Calculated properties

Li$_2$BaSe$_2$ (P$\bar{3}$m1); r²SCAN+rVV10; hole conductivity effective mass (directional harmonic mean): 0.585 m₀
ordered CaSe$_{0.8}$Te$_{0.2}$ (I4/m), (001)-plane biaxial strain: -3%; PBEsol; calculated direct band gap: 2.181 eV
MgYPd2 (P4/mmm); HSE06; elastic stiffness c13: 73.05 GPa; elastic stiffness c33: 137.9 GPa; elastic stiffness c44: 34.27 GPa; ν$_H$: 0.331; aggregate compressional wave velocity V$_P$: 4.366 km s⁻¹; polycrystalline shear wave velocity: 2.196 km s⁻¹
Au$_2$HgSiS$_2$Se$_2$ (C2); r2SCAN; mass density: 6.781 g/cm3; mean NN distance: 2.282 Å; cell parameter a: 12.13 Å; b lattice parameter: 5.989 Å; unit cell dimension c: 6.456 Å; conventional-cell β: 118.1 °